DFT results

[r2SCAN meta-GGA] Sc2Ir5GeB2 in #127: computed band gap with spin-orbit coupling = 0.00 eV
[HSE06 hybrid DFT] IrPdSb in P21/m: computed band gap with spin-orbit coupling = 0.00 eV
[r2SCAN meta-GGA] NaPtIrO6 in #163: computed band gap with spin-orbit coupling = 0.00 eV
[HSE06 hybrid DFT] Sn7GeO16 in Immm: computed band gap with spin-orbit coupling = 2.84 eV
[r2SCAN meta-GGA] CaAl2Sn2 in #164: computed band gap with spin-orbit coupling = 0.00 eV
[HSE06 hybrid DFT] BaZrBi2 in R-3m: computed band gap with spin-orbit coupling = 0.00 eV
[HSE06 hybrid DFT] Sr3Pd7Sb2 in #10: computed band gap with spin-orbit coupling = 0.00 eV
[r2SCAN meta-GGA] La2IrAgGa in #11: computed band gap with spin-orbit coupling = 0.00 eV
[r2SCAN meta-GGA] HfRhPtZn in #216: computed band gap with spin-orbit coupling = 0.00 eV
[r2SCAN meta-GGA] TaNb2In in #65: computed band gap with spin-orbit coupling = 0.00 eV
[r2SCAN meta-GGA] TaPd6Ga in #123: computed band gap with spin-orbit coupling = 0.00 eV
[r2SCAN meta-GGA] TaNb2 in #65: computed band gap with spin-orbit coupling = 0.00 eV
[r2SCAN meta-GGA] ordered Ta0.8Nb0.2 in #87: computed band gap with spin-orbit coupling = 0.00 eV
[r2SCAN meta-GGA] Dy3Ag4Sn4 in Immm (remark: 4f levels left out): computed band gap with spin-orbit coupling = 0.00 eV
[r2SCAN meta-GGA] Pa2CmO6 in #164: computed band gap with spin-orbit coupling = 0.00 eV
[r2SCAN meta-GGA] PrCuSn in #194 (remark: 4f levels left out): computed band gap with spin-orbit coupling = 0.00 eV
[r2SCAN meta-GGA] Pd2PtGe4 in #12: computed band gap with spin-orbit coupling = 0.00 eV
[r2SCAN meta-GGA] SrAu2Al2 in #139: computed band gap with spin-orbit coupling = 0.00 eV
[r2SCAN meta-GGA] Y4Ni3Sn in #25: computed band gap with spin-orbit coupling = 0.00 eV
[r2SCAN meta-GGA] NbFeSn in F-43m: computed band gap with spin-orbit coupling = 0.00 eV
[r2SCAN meta-GGA] YPu3N4 in Cmmm: computed band gap with spin-orbit coupling = 0.00 eV
[r²SCAN+rVV10] La4SiSbSe2 in P2/m: computed band gap with spin-orbit coupling = 0.00 eV
[r²SCAN+rVV10] La6Ge3I5 in #12: computed band gap with spin-orbit coupling = 0.00 eV
[r2SCAN meta-GGA] La9Rh4Ir2 in P-3c1: computed band gap with spin-orbit coupling = 0.00 eV
[r2SCAN meta-GGA] Th2PuP3 in Immm: computed band gap with spin-orbit coupling = 0.00 eV
[HSE06 hybrid DFT] Li2YSbO in #123: computed band gap with spin-orbit coupling = 0.00 eV
[r2SCAN meta-GGA] Ca3Au2Pb3 in #189: computed band gap with spin-orbit coupling = 0.00 eV
[r²SCAN+U] Bi2FeSbO8 in Cmmm: computed band gap with spin-orbit coupling = 0.00 eV
[HSE06 hybrid DFT] La6As2TeSe3 in C2/m: computed band gap with spin-orbit coupling = 0.00 eV
[r²SCAN+rVV10] La6Ir2Te3Se in #12: computed band gap with spin-orbit coupling = 0.00 eV
[r2SCAN meta-GGA] Sr2Pt4CuP3 in #115: computed band gap with spin-orbit coupling = 0.00 eV
[r2SCAN meta-GGA] Am8Sb3O8 in #12: computed band gap with spin-orbit coupling = 0.00 eV